Within r2SCAN meta-GGA, tetragonal Zn₂PtPd [No. 123] is found to have an average Bader charge of Pd of -0.37 e, an average Bader charge of Pt of -0.79 e and an average Bader charge of Zn of 0.58 e.
Within r2SCAN+U, monoclinic Cu₂Bi₃Sb₃O₁₄ [No. 12] is found to have an average Bader charge of Bi of 2.01 e, an average Bader charge of Cu of 1.29 e, an average Bader charge of Sb of 3.09 e and an average Bader charge of O of -1.28 e.
Within r2SCAN meta-GGA, ScPt5Ge [P4/mmm] is found to have an average Bader charge of Sc of 1.74 e, an average Bader charge of Pt of -0.50 e and an average Bader charge of Ge of 0.78 e.
tetragonal Fe₂Mn₄Sb₃ [No. 115] was studied in r2SCAN meta-GGA, where its average Bader charge of Mn equals 0.62 e, its average Bader charge of Fe equals 0.08 e and its average Bader charge of Sb equals -0.88 e.